HSE12 predicts that a (001) film of AgBS2 (about 9 Å thick (on the ordered crystal's own axes), with Te for the outermost S) has a computed direct band gap of 2.633 eV.

HSE06 hybrid DFT predicts that Cs3BAs2 (space group C2/c) has a computed direct band gap of 2.289 eV.

HISS predicts that a 2D sheet of In2SiS2Se (space group P-1) (1 layer) has a computed direct band gap of 2.945 eV.

sX-LDA predicts that the (11-20) surface of HfTeH2 (space group R3m) (10.6 Å film) has a computed direct band gap of 1.266 eV.